Simulation summary

Formula  Symmetry  Theory  Result
C6H12O12·2H2O  P-1  r2SCAN+rVV10  distance to the next valence band 0.48 eV
monoclinic Sr8PdPtAu2  P2/m, monoclinic  DFT (r2SCAN)  field gradient Vzz (Pd) -1.51 ×10²¹ V/m²; field gradient's asymmetry (Pd) 0.00; quadrupole coupling size (Pd) 24.1 MHz; highest NQR line (Pd) 7.24 MHz
kappa-alumina  -  DFT (r2SCAN)  electrons per atom (filled shells, Al 3p) 0.7; band centre from the valence band top (filled shells, Al 3p) -4.03 eV; electrons per atom (filled shells, O 2p) 5.2; band centre from the valence band top (filled shells, O 2p) -2.91 eV
tetragonal SrRu2Zn2C  P4/mmm, tetragonal  DFT (r2SCAN)  interband ε2 (0.5 eV) 65; interband ε2 (0.75 eV) 35; interband ε2 (1 eV) 23; interband ε2 (1.25 eV) 16; interband ε2 (1.5 eV) 9.4; interband ε2 (2 eV) 16